DFT results

Q: What does PBE+D3(BJ) give for K5PH2 [P4/mmm]?
A: The lowest optical phonon at the zone centre (negative if imaginary) is 55.82 cm⁻¹.

Q: What does PBE give for trigonal InGa$_{2}$PAs$_{2}$ [#156] (+3% uniaxial strain along [11-20])?
A: The lowest optical phonon at the zone centre (negative if imaginary) is 45.28 cm⁻¹.

Q: What does r²SCAN+rVV10 give for cubic SrTiO3 [Pm-3m] (+2% uniaxial strain along [110], other dimensions held)?
A: The lowest optical phonon at the zone centre (negative if imaginary) is -143.5 cm⁻¹.

Task: estimate the PBEsol result for orthorhombic ordered Sn$_{0.5}$Si$_{0.5}$O$_{2}$ [#65].
Answer: lowest optical phonon at the zone centre (negative if imaginary) 134.9 cm⁻¹, mean electronic relative permittivity 4.078 and long-wavelength refractive index (mean over directions) 2.019

Q: What does MACE-MPA-0 (machine-learned potential) give for tetragonal La$_{2}$ScTiO$_{6}$ [#123]?
A: The lowest optical phonon at the zone centre (negative if imaginary) is -114.1 cm⁻¹.

Task: estimate the PBE+D3 result for rhombohedral ZnAl [#166] (+3% biaxial strain in the (0001) plane, other dimensions held).
Answer: lowest optical phonon at the zone centre (negative if imaginary) 87.64 cm⁻¹

Q: What does PET-OMat-S (machine-learned potential) give for monoclinic FeCoB [#8]?
A: The lowest optical phonon at the zone centre (negative if imaginary) is 156.9 cm⁻¹.

Q: What does PBE give for Na3As-type rubidium arsenide [#194] (+2% biaxial strain in the (0001) plane)?
A: The lowest optical phonon at the zone centre (negative if imaginary) is 32.13 cm⁻¹.

Q: What does optB88-vdW give for orthorhombic Pb$_{3}$S$_{2}$Se [#71] (+1.5% uniaxial strain along [100])?
A: The lowest optical phonon at the zone centre (negative if imaginary) is -34.00 cm⁻¹.

Q: What does EAM (force field) give for Ti2MoCu3 [P3m1] (remark: doubtful: it relaxed to a cell whose proportions differ from the given one's by over 8%)?
A: The lowest optical phonon at the zone centre (negative if imaginary) is 49.48 cm⁻¹.

Task: estimate the r2SCAN result for hexagonal close-packed iridium (+1% biaxial strain in the (0001) plane).
Answer: lowest optical phonon at the zone centre (negative if imaginary) 122.7 cm⁻¹

Q: What does PET-OMAD-S (machine-learned potential) give for In2Ga3P5 [R3m] (at 2 GPa)?
A: The lowest optical phonon at the zone centre (negative if imaginary) is 40.21 cm⁻¹.

Task: estimate the SevenNet-l3i5 (machine-learned potential) result for InGa4Sb5 [Cm].
Answer: lowest optical phonon at the zone centre (negative if imaginary) 38.62 cm⁻¹

Q: What does PBE give for B4 magnesium oxide (+3.6% shear strain between [1-100] and [0001])?
A: The lowest optical phonon at the zone centre (negative if imaginary) is 186.3 cm⁻¹, the mean electronic relative permittivity is 2.985 and the long-wavelength refractive index (mean over directions) is 1.728.
In experiments on unstrained MgO (Fm-3m), the electronic permittivity is 2.95 (table mostly at 300 K) and the refractive index is 1.7 (infrared material).

Task: estimate the SevenNet-l3i5 (machine-learned potential) result for tetragonal In$_{2}$TaNb$_{3}$Ge$_{4}$Sb$_{2}$ [#107].
Answer: lowest optical phonon at the zone centre (negative if imaginary) 20.38 cm⁻¹

Q: What does PET-OMat-S (machine-learned potential) give for orthorhombic Ti$_{3}$Nb$_{2}$WN$_{6}$ [#65]?
A: The lowest optical phonon at the zone centre (negative if imaginary) is -212.1 cm⁻¹.

Task: estimate the PET-MAD-S 1.6 (machine-learned potential) result for β-Sn [I41/amd] (+1% biaxial strain in the (001) plane).
Answer: lowest optical phonon at the zone centre (negative if imaginary) 38.03 cm⁻¹

Task: estimate the MACE-MPA-0+D3(BJ) (machine-learned potential) result for tetragonal ordered Hg$_{0.5}$Zn$_{0.5}$Te [#115] (on the lattice of CdZnTe2).
Answer: lowest optical phonon at the zone centre (negative if imaginary) 25.81 cm⁻¹

Q: What does PBEsol give for monoclinic Nb$_{2}$TiRe [#10] (+2.4% biaxial strain in the (001) plane, other dimensions held)?
A: The lowest optical phonon at the zone centre (negative if imaginary) is 138.5 cm⁻¹.

Q: What does SevenNet-0 (machine-learned potential) give for orthorhombic HfTaW [#74]?
A: The lowest optical phonon at the zone centre (negative if imaginary) is 37.35 cm⁻¹.

Q: What does MACE-MPA-0 (machine-learned potential) give for tetragonal Au$_{2}$Ga [#139] (remark: doubtful: it relaxed to a cell whose proportions differ from the given one's by over 8%)?
A: The lowest optical phonon at the zone centre (negative if imaginary) is 47.55 cm⁻¹.

Q: What does MACE-MPA-0 (machine-learned potential) give for trigonal HfZrSiO$_{6}$ [#156]?
A: The lowest optical phonon at the zone centre (negative if imaginary) is -280.5 cm⁻¹.

Task: estimate the PBEsol result for HfSi4C5 [I-4].
Answer: lowest optical phonon at the zone centre (negative if imaginary) 200.2 cm⁻¹

Task: estimate the MACE-MPA-0 (machine-learned potential) result for Sr2ZrSnO6 [C2/m].
Answer: lowest optical phonon at the zone centre (negative if imaginary) 74.78 cm⁻¹